Calculated properties

Co10GaB3 [Fm-3m] by r2SCAN => bulk modulus B 228 GPa
BaCu3Si2 [Cmcm] by revTPSS => formation enthalpy -0.26 eV/atom
Sc2InS [P63/mmc] by r2SCAN => atomic volume 20.9 Å^3/atom
Na2VO3 [Pnma], (011) surface plane by r²SCAN+rVV10 => depth of the conduction band minimum below the vacuum level in semilocal DFT 0.45 eV, depth of the valence band maximum below the vacuum level in semilocal DFT 1.85 eV
AgHg2 [I4/mcm] by PBEsol => theoretical band gap 0.00 eV
calcite-type indium(III) borate, silver substituting for indium by r²SCAN, against HSE06's band edges => donor depth below E_c 3.73 eV, defect acceptor level above the valence band edge 2.28 eV, depth of the deepest CTL from the closest band edge 2.28 eV
Ga2TeS2 [Cc] by HSE06 => theoretical band gap 1.42 eV
Ti2AlSi3 [Amm2] by r²SCAN+rVV10 => calculated density 3.96 g/cm³, energy above the convex hull of competing phases 7 meV atom⁻¹, cohesive energy E_c 5.24 eV/atom, DOS(E_F) 0.33 per eV per atom
Y3VO6 [Cmc21], gap: HSE06, wavelength: 589, thickness: 500 by r²SCAN+U => theoretical Kane parameter E_p for the transition across the lowest direct bandgap 0.00 eV
WMo2O6 [P42/mnm] by r2SCAN => net magnetic moment μ 0.00 μB/atom
AgPd3S4 [P42/m] by r2SCAN => bulk modulus B 101 GPa
scandium dodecaboride [Fm-3m], (210) surface plane by PBEsol => E_surf 2.87 J/m^2
La2Ni [Pnma], (210) surface, no spin by r2SCAN => E_surf 0.83 J/m^2
Ti3Nb2Ga3 [P63/mcm], (10-11) surface plane by r2SCAN => E_vac − E_F 3.72 eV
Li7W5O16 [Cm] by r2SCAN => calculated density 7.16 g/cm³, energy above the convex hull of competing phases 65 meV atom⁻¹, cohesive energy E_c 5.72 eV/atom
ordered TiGe0.25Si0.75 [P21/m], interstitial boron atom by r2SCAN => B binding energy (one added atom) -1.23 eV, ΔV on adding one B atom 6.7 Å3, ΔM_tot of the cell on adding one B atom 0.00 Bohr magnetons